Simulation summary

Task: estimate the DFT (PBE) result for a neutral In vacancy in CuPt-ordered InGaP2 (space group R3m) (under +1.5% of biaxial strain in the (0001) plane ({111} on the underlying cubic axes), 28-atom cell) (remark: doubtful: the moment doesn't fit the electron count, so bands are partly filled on this k-mesh).
Answer: theoretical E_LUMO − E_HOMO 0.000 eV and theoretical max. energy gap near E_F 0.239 eV
As measured, undoped InGaP2 (CuPt-ordered, R3m) has a band gap of 1.8 eV (298 K, approximate, spontaneously ordered sample).

Q: What does PW91 give for the (001) facet of MgAg2 (space group Cmcm) (11.9 Å film) (remark: doubtful: it includes the strain energy of another functional's geometry)?
A: The surface energy is 0.71 J m⁻².

Task: estimate the DFT (PBEsol) result for the (100) facet of In2AlP2Sb (space group Imm2) (4.2 Å film).
Answer: E_vac − E_CBM 3.75 eV

Q: What does DFT (PBE) give for the (010) surface of MgCu2O3 (space group Pmmn) (19.0 Å film)?
A: The average nearest-neighbor distance is 1.959 Å, the film thickness t from the outermost nuclear positions is 17.16 Å and the separation of the closest pair of atoms is 1.906 Å.

Task: estimate the DFT (PBEsol) result for substitutional P on the Si site (site 7 of 11) in SnSi11 (space group P3m1) (1 in 44) (remark: doubtful).
Answer: total spin moment m_s of the cell 0.475 Bohr magnetons and maximum site-projected spin moment 0.057 Bohr magnetons

Task: estimate the DFT (LDA) result for a neutral Zn vacancy (site 1 of 3) in 9R-ZnS (24-atom cell, S-rich).
Answer: defect formation enthalpy ΔH_f 2.14 eV

Task: estimate the DFT (PBEsol) result for Sn3SiS8 (space group C2).
Answer: directionally averaged hole effective mass (harmonic mean) 0.806 mₑ

Task: estimate the DFT (r2SCAN) result for the (11-20) surface of wurtzite CdTe (space group P63mc) (13.8 Å film).
Answer: E_vac − E_CBM 3.81 eV
As measured, CdTe (zinc blende, F-43m) has an electron affinity of 4.28 eV (300 K).

Q: What does revPBE give for InGaAlP3 (space group Cm) (remark: doubtful: it includes the strain energy of another functional's geometry)?
A: The ΔH_f is -0.42 eV/atom.

Task: estimate the PET-OMAD-S (machine-learned potential) result for W2MoGe2Si4 (space group Imm2).
Answer: volume per atom 13.8 Å³ per atom

Q: What does SevenNet-0 (machine-learned potential) give for a neutral O vacancy (next to 3 Sn) in Sn3SiO8 (space group Cmmm) (24-atom cell, from the pure elements)?
A: The defect formation enthalpy ΔH_f is 4.40 eV.

Task: estimate the DFT (PBEsol) result for Ca2ZrHfO6 (space group R3m).
Answer: directionally averaged hole effective mass (harmonic mean) 1.434 mₑ

Task: estimate the DFT (PBEsol) result for neutral antisite As on the Cd sublattice (site 1 of 2) in Cd2SiGeAs4 (space group I-4) (32-atom cell, from the pure elements).
Answer: defect formation enthalpy ΔH_f 1.73 eV

Task: estimate the DFT (PBE) result for ZrTiLi2 (space group Imma).
Answer: N(E) within ~0.4 eV of E_F 0.808 states/eV per atom

Q: What does DFT (PBEsol) give for the (110) surface of CoNiAl2 (space group P4/mmm) (4.0 Å film)?
A: The N(E) within ~0.2 eV of E_F is 0.820 states/eV per atom.

Task: estimate the MACE-MPA-0+D3(BJ) (machine-learned potential) result for PbSiO4 (space group Pmn2_1).
Answer: volume per atom 10.9 Å³ per atom

Q: What does vdW-DF-cx give for Sc3AlIn2N6 (space group Cm)?
A: The electron effective mass is 0.49 mₑ.

Q: What does DFT (PBEsol) give for Co2TaNb5S12 (space group P321)?
A: The N(E) within ~0.4 eV of E_F is 0.497 states/eV per atom and the enthalpy of mixing ΔH_mix from the P6322 end members CoTa3S6 and CoNb3S6 is 0.524 meV per atom.

Task: estimate the optB86b-vdW result for TaVP2 (space group Imm2).
Answer: average band velocity magnitude at E_F 2.555 10⁵ m/s

Q: What does rev-vdW-DF2 give for an atomically thin sheet of CdSnCl4 (space group C2/m) (2 layers)?
A: The E_vac − E_CBM is 4.05 eV.

Q: What does DFT (PBEsol) give for Cd substituting for Al in LaYAl2O6 (space group R32) (1 in 8) (remark: doubtful: the cell's symmetry or starting geometry may have kept it from a lower structure)?
A: The maximum site-projected spin moment is 0.104 Bohr magnetons.

Task: estimate the DFT (PBEsol) result for a neutral Si vacancy (site 3 of 7) in GeSi7 (space group P3m1) (32-atom cell, Si-rich).
Answer: defect formation enthalpy ΔH_f 2.53 eV

Q: What does PBE+D3 give for Zn6Te3S2Se (space group P-4m2)?
A: The directionally averaged hole effective mass (harmonic mean) is 0.231 mₑ.

Q: What does DFT (r2SCAN) give for IrPt (space group R-3m)?
A: The N(E) within ~0.4 eV of E_F is 1.262 states/eV per atom.

Q: What does MACE-MPA-0 (machine-learned potential) give for the (110) facet of rock-salt NiO (7.3 Å film) (remark: not the ground state)?
A: The surface energy is 2.18 J m⁻².

Task: estimate the PBE+D3 result for Mg2SnSiN4 (space group I-4) (remark: doubtful: it includes the strain energy of another functional's geometry).
Answer: ΔH_f -0.77 eV/atom

Q: What does DFT (PBEsol) give for a neutral vanadium vacancy in C15 Laves phase TaV2 (24-atom cell)?
A: The N(E) within ~0.4 eV of E_F is 1.149 states/eV per atom.

Q: What does PBE0 give for substitutional Ag on the Mg site (site 2 of 2) in MgTiGeO5 (space group Amm2) (1 in 6)?
A: The theoretical E_LUMO − E_HOMO is 2.849 eV, the total spin moment m_s of the cell is 1 Bohr magnetons and the maximum site-projected spin moment is 0.510 Bohr magnetons.

Q: What does PET-OMat-S (machine-learned potential) give for In3TeSeS (space group P3m1)?
A: The ΔH_f is -0.37 eV/atom.

Task: estimate the DFT (PBE) result for a neutral Pt vacancy in L10 NiPt (32-atom cell).
Answer: N(E) within ~0.4 eV of E_F 1.467 states/eV per atom, spin polarisation near the Fermi level -44.62 %, total spin moment m_s of the cell 17.39 Bohr magnetons and maximum site-projected spin moment 0.821 Bohr magnetons

Task: estimate the MACE-MPA-0 (machine-learned potential) result for K2TaAsO6 (space group Fm-3m).
Answer: bulk modulus B 161 GPa

Task: estimate the PBE0 result for neutral antisite vanadium on the P sublattice (site 2 of 4) in TiVP4O14 (space group P1) (40-atom cell) (remark: doubtful).
Answer: theoretical max. energy gap near E_F 3.693 eV